formula	symmetry	case	functional	remark	work function φ [eV]
LaNi2Al5	Immm, orthorhombic	(010) face, 10.5 Å thick layer	HSE06	-	3.95
Au2Cu3In	P-62m, hexagonal	(10-10) face, 4.2 Å thick layer	PBEsol	-	4.77
Ag5Al6	C2/m	(001) surface, 13.3 Å film	MS0	-	4.43
Fe2Co2Al7	C2/m, monoclinic	(010) face, 3.7 Å thick layer	HSE03	doubtful	4.29
Ag4Cu3Al	R3m, rhombohedral	(11-20) face, 7.0 Å thick layer	SG4	-	4.16
TaW3	Immm, orthorhombic	(010) face, 9.0 Å thick layer	r2SCAN+rVV10	-	4.83
Rh2CuAl	Fm-3m, cubic	(110) face, 8.3 Å thick layer	r2SCAN+D3(BJ)	-	4.92
GdCo2B2	-	(101) film, about 10 Å thick, with Fe for the outermost Co	PBEsol	-	5.02
Ta2Pd4Au3	C2/m, monoclinic	(100) face, 8.4 Å thick layer	MS1	-	4.02
MgY2S3	-	slab model of the (100) surface, film thickness ~8 Å, {110}-oriented with respect to the parent cubic axes	PBEsol	-	3.01
Sc3Zr	-	slab model of the (0001) surface, ~8 Å thick, outermost Sc replaced by Hf	LDA+SOC	-	4.43
Zr5Ag	P4/mmm	(101) surface, 6.1 Å film	r²SCAN	-	3.43
V3Ru2Fe2	-	slab model of the (0001) surface, ~12 Å thick, indexed on the ordered crystal's axes, outermost Fe replaced by Cu	r²SCAN	doubtful: the cells may be in different spin or electronic states, so their differences needn't come from the stated change	4.43
OsO2Cl2	-	iodine incorporated on the chlorine sublattice in a sheet, 1 of 8 replaced	PBEsol	doubtful	6.85
Sc3Pt2	-	(10-10) film, about 12 Å thick, with Pd for the outermost Pt	vdW-DF3-opt2	-	3.92
TiAl2	Pmmn, orthorhombic	(100) face, 4.6 Å thick layer	r2SCAN+rVV10	-	3.90
V5Co	Cmmm, orthorhombic	(010) face, 18.3 Å thick layer	r²SCAN	-	4.88
SrScPd2Al	I-4m2	(100) surface, 8.5 Å film	r²SCAN	-	3.31
YbAu2Si2	I4/mmm, tetragonal	(100) face, 10.6 Å thick layer	HSE03	-	4.42
Zr2TiRh3	Immm, orthorhombic	(001) face, 14.6 Å thick layer	r2SCAN+SOC	-	3.88
ScMoO2	R-3m	(10-10) surface, 3.5 Å film	HISS	-	4.04
CaTi2Ga4	I4/mmm, tetragonal	(100) face, 6.8 Å thick layer	HSE06	-	4.50
Y2PtIn	P4/mmm	(110) surface, 12.5 Å film	HSE06	-	3.40
SrAl	-	slab model of the (11-20) surface, thickness ≈ 9 Å	HSE06	-	3.24
RhZn	-	slab model of the (110) surface, ~10 Å thick, outermost Rh replaced by Ag	LDA	-	4.82
CsMgInAs2	C2/m	(010) surface, 6.6 Å film	PBEsol	-	3.77
ZrPtCuAl	F-43m	(110) surface, 6.7 Å film	PBEsol	-	4.19
Ag2Cu7	R-3, rhombohedral	(11-20) face, 4.6 Å thick layer	HSE06	doubtful: the k-mesh, or the interpolation on it, may be too coarse	4.31
Pd2AuCu3	P4/mmm, tetragonal	(110) face, 4.3 Å thick layer	r2SCAN+rVV10	-	5.16
BaNiSi	-	slab model of the (001) surface, ~8 Å thick, indexed on the ordered crystal's axes, outermost Si replaced by Ge	r²SCAN	-	4.07
SrAuCuSi2	I-4m2, tetragonal	(100) face, 4.2 Å thick layer	PBEsol	-	3.59
Ag3Te2	P-421m, tetragonal	(001) face, 5.1 Å thick layer	PBEsol	-	4.99